We ran GW (G0W0@PBE) on trigonal Zn3H4O5 [No. 164] and found that its calculated band-gap energy is 3.50 eV.